Simulation summary

When a (111)-oriented surface of Rh2TaGa (No. 225) is calculated with r2SCAN meta-GGA, the work function is 5.04 eV.
We ran r2SCAN meta-GGA on a (102)-oriented surface of Ca2Pt3Sn5 (No. 62) and found that its work function is 3.59 eV.
When a (102)-oriented surface of TbZn2Ga2 (No. 139) is calculated with r2SCAN meta-GGA, the work function is 4.16 eV.
When a (110)-oriented surface of A15 Nb3Os is calculated with DFT (PBEsol), the work function is 4.02 eV.
When the (01-3) surface of SrTi7Ta8C16 (P-1) is calculated with DFT (PBEsol), the work function is 3.52 eV.
When a (10-10)-oriented surface of GaTi3N2 (No. 194) is calculated with DFT (PBEsol), the work function is 3.65 eV.
When a (01-12)-oriented surface of Pd6Te (No. 166) is calculated with r2SCAN meta-GGA, the work function is 4.65 eV.
We ran r2SCAN meta-GGA on a (10-10)-oriented surface of Zr2SnC MAX phase (No. 194) and found that its work function is 3.73 eV.
We ran r2SCAN meta-GGA on a (101)-oriented surface of Ti2VPt5 (No. 72) and found that its work function is 4.78 eV.
When a (102)-oriented surface of Nb5Cu (No. 123) is calculated with DFT (PBEsol), the work function is 4.07 eV.
When a (20-21)-oriented surface of Ti6Ga2N (No. 164) is calculated with r2SCAN meta-GGA, the work function is 3.95 eV.
When a (001)-oriented surface of CoNi3Ge4 (No. 11) (spin polarization neglected) is calculated with RPBE, the work function is 4.27 eV.